Computed values

ZnTe, Ru replacing Zn (RuZn) by HSE06 hybrid DFT → nearest-neighbor Ru-Te distance (charge state +1) 2.56 angstrom, Δr(Ru) from the lattice site, q = +1 0.07 angstrom, nearest-neighbor Ru-Te distance (charge state 0) 2.57 angstrom, Δr(Ru) from the lattice site, q = 0 0.01 angstrom, nearest-neighbor Ru-Te distance (charge state -1) 2.65 angstrom, Δr(Ru) from the lattice site, q = -1 0.03 angstrom
alpha-GeTe (space group R3m), Ru on Ge's site by DD-RSH-CAM → nearest-neighbor Ru-Te distance (charge state 0) 2.67 angstrom, Δr(Ru) from the lattice site, q = 0 0.25 angstrom, nearest-neighbor Ru-Ge distance (charge state -3) 2.44 angstrom, Δr(Ru) from the lattice site, q = -3 3.04 angstrom
rhombohedral Sb2Te3, interstitial Ru atom (Ru(i)) by r2SCAN+rVV10 → nearest-neighbor Ru-Te distance (charge state +1) 2.76 angstrom, nearest-neighbor Ru-Sb distance (charge state -2) 2.56 angstrom
trigonal Te, interstitial Ru atom (Ru(i)) by DD-RSH-CAM → nearest-neighbor Ru-Te distance (charge state +2) 2.54 angstrom, nearest-neighbor Ru-Te distance (charge state +1) 2.54 angstrom, nearest-neighbor Ru-Te distance (charge state 0) 2.59 angstrom, nearest-neighbor Ru-Te distance (charge state -1) 2.51 angstrom